DFT results

C16H28Cu4I4N4O2S2 in P-1, triclinic; r2SCAN+rVV10; principal component of the electric field gradient at the oxygen site: -14.4 ×10²¹ V/m²; O-site field-gradient asymmetry parameter: 0.29; O quadrupolar coupling constant CQ (absolute value): 8.93 MHz; highest zero-field quadrupole resonance frequency of the O nuclei: 2.64 MHz; principal component of the electric field gradient at the sulfur site: -18.4 ×10²¹ V/m²; S-site field-gradient asymmetry parameter: 0.68
BiFeO4 in I41/a; hybrid DFT (HSE06); theoretical minimum vertical gap between the valence and conduction bands: 1.02 eV; theoretical band gap with SOC: 1.02 eV
Cs3Ho3NpS8 in R-3m, rhombohedral; r2SCAN+rVV10; net magnetic moment excluding 4f moments: 3 μB per formula unit; magnetic polarization J with 4f moments omitted: 0.078 T
La2Zn4AlSi3 in P-4m2; DFT (r2SCAN); N(EF): 0.28 per eV per atom